compound  theory  closest atomic contact across the interface [Å]  interface dipole (ID) [eV]
tetragonal Si3Ge(110) [diamond structure (100)] with a hexagonal CuAlO2(10-10) overlayer  r²SCAN+rVV10  1.70  -0.15